Crystal, Space group, Case, Functional, Calculated band gap [eV]
Ge7Si, Cm, +6.75% shear strain between [100] and [010], GFN1-xTB (tight binding), 0.0